Simulation summary

Task: estimate the r²SCAN result for an O atom (bonded to 1 In and 2 Ga; 3.81 Å from the defect) at interstitial H (charge -1; as a hydroxyl; nearest metals Ga at 2.3 Å, Ga at 2.5 Å, In at 2.7 Å, In at 2.9 Å and Ga at 2.9 Å) in a-InGaZnO₄ cooled at a rate of 3 × 10¹² K/s (remark: such values missed their lab check; a learned potential made the glass; it may ionize in a larger cell; metals trap two of the electrons, and in HSE06 such forms are almost never as stable as charge +1; includes a lasting rearrangement of the glass).
Answer: ¹⁷O quadrupolar coupling constant C_Q 5.79 MHz and η_Q 0.17

Task: estimate the HSE06-D3(BJ)//r2SCAN+rVV10 result for the reaction O-H* + TiI4 → O-TiI3* + HI (first ligand exchange) on α-cristobalite SiO₂(101) with a single-silanol density of 4.9 nm⁻² (lateral cell size 1.63 nm²).
Answer: theoretical gap between the highest occupied and lowest unoccupied levels of the unreacted thin slab (surface states included) 7.75 eV, top of the slab's occupied states referenced to vacuum before the step -9.20 eV, pre-reaction slab LUMO (vs. vacuum) -1.44 eV, theoretical E_gap (thin slab, incl. surface states, after reaction, any gas product removed) 3.46 eV, slab HOMO energy vs. vacuum after reaction (any gas-phase product removed) -7.43 eV and vacuum-referenced LUMO level of the slab after the step and desorption of any gaseous product -3.97 eV

Task: estimate the HSE06 (relaxed in HSE06) result for F on O's site in amorphous Ga-Zn oxide (Ga:Zn = 5:1) (at an O site originally bonded to Ga at 1.82 Å, Ga at 1.84 Å, Ga at 1.95 Å, Fermi level at the conduction band minimum, against ½F2 and ½O2) (remark: a learned potential made the glass; not checked against measurements; one site in one model; may include the glass's own relaxation).
Answer: formation energy in charge state +1 0.58 eV

Q: What does scalar-relativistic r2SCAN give for a homonuclear pair of neutral lanthanum atoms in isolation (best candidate found for the electronic ground state)?
A: The HOMO energy at 0.8 Å is -4.50 eV, the HOMO energy at 0.9 Å is -3.67 eV, the HOMO energy at 1 Å is -2.30 eV, the HOMO energy at 1.1 Å is -2.38 eV, the HOMO energy at 1.2 Å is -2.23 eV and the HOMO energy at 1.3 Å is -3.01 eV.

Q: What does r²SCAN give for the Al_Ta substitution in the TaN(001)/amorphous HfO₂/TaN(001) sandwich (interface 1, electrode-side interfacial plane, coordination 5 N + 1 O, 8.0×10^13 cm^-2) (remark: one site in one model)?
A: The d(Al–O), shortest bond of the Al atom is 1.82 Å and the net Bader charge of the Al atom is 2.50 e.

Q: What does HSE06 give for Hf₀.₅Zr₀.₅O₂ in the monoclinic P21/c structure, Y content 6.25% of cation sites, oxygen-vacancy content 1.56% compensating and 3.12% uncompensated, per oxygen site (no applied stress, one SQS realization with cell contents Hf₁₅Zr₁₅Y₂O₆₁) (remark: not checked against measurements; only r2SCAN+rVV10 found the lowest electronic state)?
A: The theoretical electronic band gap (counting any defect levels) is 1.33 eV.

Q: What does HSE06 give for the hydrogen interstitial in sinoite (disilicon dinitride oxide) (charge 0, spin 1/2, about Cs symmetry, nucleus: Si with 1 O at 1.62 Å and 3 N at 1.72 to 1.73 Å, 3.32 Å from the atom with the most spin, mean of 2 alike) (remark: this charge is never the stable one; the isotropic part lacks core polarization)?
A: The ²⁹Si HFC A_xx (principal value of smallest magnitude) is 0.06 MHz, the ²⁹Si A-tensor principal component of second-largest magnitude is 1.14 MHz and the largest-magnitude principal value of the ²⁹Si hyperfine tensor is 1.28 MHz.

Q: What does r2SCAN+rVV10 give for OH on the (0001) face of β-Si₃N₄ with surface densities of 6.0 nm⁻² F and 6.0 nm⁻² NH (molecularly adsorbed at 0.67 per nm²) (remark: not checked against measurements; the gap nearly closes, so it's sensitive to the cell and method; a bond of the surface opens)?
A: The energy of adsorption, negative when adsorption is favorable is -0.83 eV.